{"formula": "Y5PAs4", "sg": "Immm", "case": "+0.8% biaxial strain in the (001) plane", "xc": "GGA-PBEsol", "D(E) averaged from about 0.2 eV below to about 0.2 eV above EF [states/eV per atom]": 0.116, "energy relative to the unstrained structure [meV per atom]": 1.449, "average in-plane stress (tensile positive) [GPa]": 1.337}
{"formula": "ZrV₂S", "sg": "Cmcm, No. 63", "case": "in the unit cell of ZrTi₂S", "xc": "r²SCAN", "D(E) averaged from about 0.2 eV below to about 0.2 eV above EF [states/eV per atom]": 0.563, "Hill shear modulus [GPa]": 76.87, "E_Hill [GPa]": 186.1, "Poisson's ratio (Hill)": 0.210, "polycrystalline longitudinal sound velocity [km s⁻¹]": 6.058, "polycrystalline shear wave velocity [km s⁻¹]": 3.669}
{"formula": "Ru₃Ni₃Ge₂Si₂", "sg": "Cm, No. 8", "case": "(010) plane strained biaxially by -1%", "xc": "r²SCAN", "D(E) averaged from about 0.2 eV below to about 0.2 eV above EF [states/eV per atom]": 0.649, "energy relative to the unstrained structure [meV per atom]": 1.961, "average in-plane stress (tensile positive) [GPa]": -2.308}
{"formula": "Ta3Hf4", "sg": "I4/mmm", "xc": "MVS", "D(E) averaged from about 0.2 eV below to about 0.2 eV above EF [states/eV per atom]": 1.448}
{"formula": "VPt₃", "sg": "I4/mmm, No. 139", "case": "in the unit cell of VRu₃", "xc": "r²SCAN", "D(E) averaged from about 0.2 eV below to about 0.2 eV above EF [states/eV per atom]": 0.832, "mean Fermi velocity ⟨vF⟩ [10⁵ m/s]": 3.407}
{"formula": "Ta₆FeAlGa", "sg": "P6̄, No. 174", "xc": "GGA-PBEsol", "D(E) averaged from about 0.2 eV below to about 0.2 eV above EF [states/eV per atom]": 0.608}
{"formula": "FeCo4Si2", "sg": "R-3m", "xc": "PBEsol+SOC", "D(E) averaged from about 0.2 eV below to about 0.2 eV above EF [states/eV per atom]": 0.543, "maximum local spin moment [μB]": 2.595, "magnitude of the largest atomic orbital magnetic moment [μB]": 0.044}
{"formula": "CuPtNiGa", "sg": "P4/nmm", "case": "on the lattice of PtAuNiGa", "xc": "LDA", "D(E) averaged from about 0.2 eV below to about 0.2 eV above EF [states/eV per atom]": 0.474}